Calculated properties

| crystal | system | functional | remark | potential energy change ΔE_pot from the resting slab and far-off projectile [eV] |
|---|---|---|---|---|
| amorphous SiO2 bearing 2.1 trimethylsiloxy (OSiMe3) groups and 2.1 OH groups per nm² | one impact of a neutral 25 eV Ar atom, θ = 0°, aim point 0.1 Å from the topmost Si atom, impact parameters 1.55 Å to H at 1.8 Å above the top and 1.67 Å to H at 1.9 Å above the top, T = 0 K, at peak force on the projectile | RPBE on r²SCAN geometries | not checked against measurements; one trajectory, not a mean; a learned potential made the glass | 14.03 |